Calculated properties

A Ti–Si defect pair (Ti_Zr–Si_Zr) in monoclinic zirconium dioxide (space group P21/c) (charge +1, spin 1/2, about C1 symmetry, nucleus: Ti with 6 O at 1.81 to 2.29 Å, part of the defect, 4.85 Å from the atom with the most spin) was studied in DD-PBE0 on HSE06 geometries (remark: transition-metal guests' couplings missed their lab check; a lower, rearranged state exists), where its isotropic part of the ⁴⁷Ti hyperfine tensor equals 0.09 MHz and its ⁴⁷Ti anisotropic hyperfine coupling b (A∥ = a + 2b) equals -0.07 MHz. Within HSE06 hybrid DFT, a F–Al defect pair (F_i–Al_Ga) in IGZO (InGaZnO4) (space group P2/m) (with its cations ordered, net spin 3 μB at charge +2 and 2 μB at charge +1) (remark: the same atoms are lower as another defect; from an extrapolated curve; such values missed their lab check) is found to have a reorganization energy in charge state +2, from the optimized geometry of charge state +1 of 0.85 eV and a mean number of phonons emitted (Huang–Rhys factor) on relaxing in charge state +2 from the charge +1 geometry of 30. Within r2SCAN meta-GGA, silver impurity atoms dissolved in tantalum metal (Ta) (space group P42/mnm) (remark: this method missed its lab check; this route is in doubt) is found to have a Q_int (equilibrium, from the most stable site) of 4.74 eV. Within r2SCAN+rVV10 on rev-vdW-DF2 geometries, an ordered monolayer of the carboxylic acid C19H38O2 (R-COOH → RCOO* + ½ H2, R = octadecyl) on bare Nb(110) (3.72 molecules per nm², 2 per cell) (remark: not checked against measurements) is found to have a work function of the unfunctionalized surface of 4.67 eV.